First-principles data

scandium oxide Sc2O3 (C2/m), -3.6% [001] uniaxial strain by GGA-PBEsol (remark: doubtful) → hole mass (harmonic mean over directions) 2.945 m_e
hafnium zinc oxide HfZnO3 (R32), +2.25% [0001] uniaxial strain by GGA-PBEsol → mean transverse strain -0.584 %
manganese gallium oxide MnGa2O4 (Fd-3m), -1.5% [110] uniaxial strain by GGA-PBEsol → calculated smallest direct gap 0.929 eV
calcium beryllium arsenide CaBe2As2 (P-3m1), +1% [0001] uniaxial strain by HSE06@PBE → calculated band gap 1.39 eV
L12 PtCo3, 20 GPa by r²SCAN → net magnetic moment 1.51 μB per atom
LuSH (P4/nmm), in the LaSH lattice by GGA-PBE → mean distance to the nearest neighbour 2.616 Å, mean distance from the Lu site to its 4 nearest neighbours 2.528 Å
gallium oxide Ga3O4 (Fd-3m), [001] axis strained by +1.6%, remaining dimensions unchanged by r²SCAN → density of states within about 0.4 eV of the Fermi level 0.205 states/eV per atom, energy relative to the unstrained cell 2.082 meV/atom, uniaxial stress, positive in tension 3.763 GPa
Li-Pd-Cu-Al compound LiPd4CuAl2 (R-3m) by GGA-PBEsol → formation energy -0.72 eV per atom
lead oxide PbO, 2D sheet, biaxially strained in plane by +1.5% by GLLB-SC → mean electron effective mass 0.42 electron masses
lead strontium zirconium oxide PbSrZr2O6 (Amm2) by GGA-PBE → volume 14.8 Å³ per atom
tantalum niobium vanadium nitride Ta3Nb2VN6 (P3) by MACE-MPA-0 (machine-learned potential) (remark: without LO-TO splitting) → highest zone-center phonon frequency 528 cm⁻¹
cadmium mercury sulfide CdHgS2 (P-4m2) by r²SCAN+D3(BJ) → volume 25.4 Å³ per atom